| Compound | Space group | System | Theory | Remark | Net magnetic moment [μB/atom] | experiment |
|---|---|---|---|---|---|---|
| Co2PdPt3Si3 | Amm2 | - | AM05 | - | 0.23 | - |
| CrF5Fe | P-1 | - | r²SCAN | - | 0.00 | - |
| AlLa2MnS6 | P4/mmm | - | r²SCAN | doubtful | 0.40 | - |
| NbO4Ru | Cmmm | under +2.25% shear between [100] and [010] | PBE | - | 0.17 | - |
| CoAgCu2 | Pmm2 | - | LDA | - | 0.37 | - |
| O3TiV | R-3 | +2% biaxial strain in (11-20), no Poisson relaxation | PBE | - | 0.00 | - |
| Co6Ge2Si | P-6 | lattice fixed to that of Pt6Ge2Si | r²SCAN | - | 0.95 | - |
| Co2SnV | Fm-3m | - | PBEsol | - | 0.74 | saturation moment per atom 0.302 μB (L2_1 Heusler) |
| Fe3InIr4 | Pmmm | - | PBE | - | 1.54 | - |
| BaMnZn2 | P4/mmm | magnetic ordering: ferromagnetic | WC | - | 0.92 | - |
| NiO4Zn | Amm2 | lattice fixed to that of NiCdO4 | LDA | - | 0.00 | - |
| Sr2ZrMnO6 | P4/mmm | - | AM05 | not the ground state | 0.30 | - |
| BiMn2SbSr | P3m1 | - | LDA | - | 0.00 | - |
| AlFeLa2O6 | Fm-3m | - | PBE | not the ground state; doubtful | 0.10 | - |
| Co2Cu2N | P4/mmm | - | PBEsol | - | 0.55 | - |
| Mn2PdPt | Pmmm | uniaxial strain ε = +1.2% along [100] | PBEsol | - | 0.00 | - |
| CrCsP2Se7 | C2 | - | PBE | - | 0.27 | - |
| B2 CoFe | - | 7.5 GPa | PBE | - | 2.25 | CoFe (CuZn type, Pm-3m) at ambient pressure: saturation moment per atom 2.35 μB (0 K, ordered state) |
| CrSe2Ti | P-3m1 | lattice fixed to that of TiCrS2 | PBE | doubtful | 0.75 | - |
| CaCr2PAs | I4mm | - | LDA | - | 0.49 | - |
| Fe | I4/mmm | -1% (001) biaxial strain | r²SCAN | - | 0.00 | Fe (bct, I4/mmm): saturation moment per atom 2.2 μB (40 K, 0.8 nm film on MgO(001), Au capped, polarised neutron reflection) |
| FeCoSb4 | P2/m | - | r²SCAN | - | 0.17 | - |
| Na2O3V | Pnma | - | PBE+U | - | 0.17 | - |
| Mg2MnAs2O9 | I4cm | - | r²SCAN | - | 0.21 | - |